First-principles data

Task: estimate the r²SCAN+rVV10 result for the etch step (*O)2SiF2 + Cl2(g) → (*O)SiClF2 + *OCl (Cl2 breaking the Si-O back bond; once the site has reacted with 1 HF) on a-SiO₂ with an areal fluorine density of 4.1×10¹⁴ cm⁻² (at a site where one Si atom starts bonded to F at 1.56, F at 1.57, O at 1.60, O at 1.60 Å, 1.45 nm² cell) (remark: one patch of a glass that a learned potential made; one site of one small amorphous model; the surface is metastable, as it has a lower form).
Answer: Si-Cl separation at the saddle point (bond formed in the reaction) 2.21 Å, O-Cl separation at the saddle point (bond formed in the reaction) 2.22 Å, Cl-Cl distance at the transition state, a bond that the reaction breaks 2.90 Å, Si-O separation at the saddle point (bond broken in the reaction) 1.74 Å and lower bound on the magnitude of the transition-state imaginary frequency 257 cm^-1